- amorphous oxide of Ga and Zn in the atomic ratio 1:1, Zn atom (bonded to 4 O at 1.91 to 2.06 Å), defect-free, melt-quenched sample 5: r²SCAN with semicore states (remark: such values missed their lab check; a learned potential made the glass; the sign means little, as η is near 1) ⁶⁷Zn quadrupolar coupling constant C_Q 15.3 MHz
- hydroxylated α-Al2O3(0001) slab bearing 15.3 bridging OH per square nanometer of surface, band of the O-H stretch of OH bonded to two Al (the higher in wavenumber of 2 such; 3 modes per cell) at the reacting site before the step Ru(dmbd)(CO)3 → Ru(dmbd)(CO)2* + CO (dmbd = 2,3-dimethylbutadiene), 1.4 nm² surface cell: DFT (PBEsol) mean bond length ⟨r⟩ of the stretching bonds 0.968 Å